DFT results

r²SCAN ΔSCF run on amorphous GaZnO_x (Ga/Zn = 1/2), O atom (of a hydroxyl; neighbours Zn at 1.92 Å (which has 4 O), Zn at 2.01 Å (4 O), Zn at 2.09 Å (5 O); H at 1.038 Å; 1.04 Å from the defect) at interstitial H (charge -1; as a hydroxyl; nearest metals Zn at 2.2 Å, Zn at 2.4 Å, Zn at 2.4 Å, Zn at 2.5 Å and Zn at 2.6 Å) (remark: a learned potential made the glass; metals trap two of the electrons, and in HSE06 such forms are almost never as stable as charge +1; includes a lasting rearrangement of the glass; without the cell's charged background, about 0.2 eV higher per unit of positive charge) finished: O 1s core-level shift (CLS) from the mean O binding energy in the pristine film = 0.73 eV
r²SCAN ΔSCF on r²SCAN+rVV10 geometries run on hydroxyl-terminated hexagonal La₂O₃(0001) with a surface OH density of 10.0 nm⁻², O atom (in HO2; bonded to H and O, and to La of the surface; donating an H bond to O) of the adsorbed product of the step OH* + H2O2 → OOH* + H2O, coverage 0.83 per nm² (remark: not checked against measurements; one of several forms of this termination; the surface is metastable, as it has a lower form; the product may have lower forms; a little less sure, as it converged slowly) finished: O 1s binding energy shift relative to the O atom bonded to H and O in gas-phase H₂O₂ = -4.49 eV, final-state contribution to the O 1s core-level shift vs. gas-phase H₂O₂ O bonded to H and O = -2.89 eV
r²SCAN ΔSCF on r²SCAN+rVV10 geometries run on clean W(110), O atom (in C4H10AlO; bonded to C and Al, and to W of the surface) of the adsorbed product of the step AlMe2(OiPr) → AlMe(OiPr)* + Me*, coverage 0.88 per nm² (remark: not checked against measurements; the product may have lower forms) finished: core-level O 1s binding-energy shift (relative to O bonded to C and Al in gaseous AlMe2(OiPr), after adding the adsorbate-free surface's work function) = -0.24 eV, initial-state part of the O 1s shift (relative to O bonded to C and Al in gaseous AlMe2(OiPr), after adding the adsorbate-free surface's work function) = 2.61 eV, final-state (screening) part of the O 1s shift (relative to O bonded to C and Al in gaseous AlMe2(OiPr), after adding the adsorbate-free surface's work function) = -2.85 eV
HSE06 ΔSCF on r²SCAN geometries run on amorphous In-Ga oxide (In:Ga = 3:1), O atom (neighbours In at 1.99 Å (which has 4 O), In at 2.08 Å (6 O), In at 2.11 Å (4 O); 3.26 Å from the defect) at an O vacancy with one H 3.2 Å away (charge -1; as H on metal; the missing O was bonded to 4 In; the metals nearest to the vacant site are In at 1.8 Å, In at 1.8 Å, In at 2.4 Å, In at 3.8 Å and In at 3.8 Å) (remark: not checked against measurements; a learned potential made the glass; metals trap two of the electrons, and in HSE06 such forms are almost never as stable as charge +1; without the cell's charged background, about 0.2 eV higher per unit of positive charge) finished: O 1s core-level shift (CLS) from the mean O binding energy in the pristine film = -0.81 eV
r²SCAN ΔSCF run on low-density amorphous structure of InGaZnO₄ at 5.53 grams per cubic centimetre, O atom (of a hydroxyl; neighbours Ga at 2.01 Å (which has 5 O), Zn at 2.02 Å (5 O), Ga at 2.21 Å (5 O); H at 0.976 Å; 0.98 Å from the defect) at two interstitial H from a split H2 (charge 0; as one H on metal and a hydroxyl; the metals nearest to either H are Zn at 1.6 Å, Ga at 2.4 Å, Zn at 2.5 Å, Ga at 2.6 Å and Zn at 2.7 Å) (remark: a learned potential made the glass) finished: O 1s core-level shift (CLS) from the mean O binding energy in the pristine film = 1.40 eV
PBEsol ΔSCF on HSE06 geometries run on amorphous HfO2 on amorphous SiO2, O atom (bonded to 1 Si at 1.67 Å and 2 Hf at 2.03 to 2.25 Å; 2.9 Å from the defect's centre; 0.2 Å into the amorphous SiO2 from the interface) at an O vacancy with added F (charge +1; 1.2 Å into the amorphous HfO2 from the interface) in a stack (remark: atoms' shifts narrowly missed their lab check; one small model of the interface; includes a wider rearrangement of the stack; includes this model's interface dipole) finished: O 1s XPS peak shift toward higher binding energy from the average position inside the amorphous HfO₂ before the defect is introduced = 1.29 eV, initial-state term of the O 1s XPS chemical shift, measured from the mean peak position within the amorphous HfO₂ layer of the model without the defect = 0.61 eV, core-hole relaxation contribution to the O 1s chemical shift vs. the defect-free a-HfO₂ interior average = 0.68 eV
r²SCAN ΔSCF on HSE06 geometries run on SiO₂-on-silicon system with (110) substrate orientation, O atom (bonded to 2 Si at 1.63 to 1.65 Å with an angle of 124°; 2.6 Å from the defect's centre; 5.9 Å into the amorphous SiO2 from the interface) at an O vacancy (charge 0; 3.4 Å into the amorphous SiO2 from the interface) in a stack (remark: atoms' shifts narrowly missed their lab check; one small model of the interface) finished: defect-induced shift in the O 1s binding energy of the same atom = -0.35 eV
PBEsol ΔSCF on r²SCAN geometries run on alpha-Al₂O₃ (space group R3̄c, #167), Zr_Al-Y_Al complex, charge +1, atom: O with 2 Al at 1.87 to 1.88 Å, 1 Zr at 2.12 Å and 1 Y at 2.35 Å, 2.1 Å from the defect (remark: such values missed their lab check) finished: O 1s core-level shift relative to the perfect crystal = 0.07 eV